SrPdMnSi2 (space group F222) | DFT (PBEsol) | net magnetization 0.52 μ_B/atom
Ba2IrNi (space group R3m) | optB88-vdW | net magnetization 0.00 μ_B/atom
ZrCo2As2 (space group I4/mmm) | PBEsol+SOC | net magnetization 0.23 μ_B/atom
CoTiNi2N (space group P4/mmm) | AM05 | net magnetization 0.00 μ_B/atom
MgScIrNi (space group F-43m), cell parameters taken from MgScIrRh | revTPSS | net magnetization 0.00 μ_B/atom
MnGa2S4 (space group I-4), (001) in-plane biaxial strain of +3% | MGGAC | net magnetization 0.71 μ_B/atom
NbAgCo3Ni (space group R3m), (0001)-plane biaxial strain: +1.5%, cell clamped out of plane | DFT (PBEsol) | net magnetization 0.42 μ_B/atom
RuSF (space group P3m1) | rVV10 | net magnetization 0.18 μ_B/atom
Cd2MnSe3 (space group P63mc), on the lattice of Cd2MnS3 | DFT (PBEsol) | net magnetization 0.82 μ_B/atom
stannite CuMn2InSe4 | r²SCAN+rVV10 | net magnetization 0.00 μ_B/atom
Gd3GaO (space group Pm-3m), -3.6% strain along the [001] axis, no transverse cell relaxation | HSE12s (remark: not the ground state) | net magnetization 4.50 μ_B/atom
FeAl (space group Imma), at 2 gigapascals | HSE06 hybrid DFT (remark: doubtful: it relaxed to a cell whose proportions differ from the given one's by over 8%) | net magnetization 1.25 μ_B/atom
Mn5Al3 (space group Im-3m) | DFT-LDA | net magnetization 1.82 μ_B/atom
VZnBr4 (space group C2/m), on the lattice of VCdBr4 | HSE06+D3(BJ) | net magnetization 0.50 μ_B/atom
MoIr2CuAl4 (space group P4mm) | PBEsol+SOC | net magnetization 0.06 μ_B/atom
Zr3Ir6Fe2Co (space group C2/m) | HSE06 hybrid DFT (remark: doubtful: the cell isn't fully relaxed) | net magnetization 0.86 μ_B/atom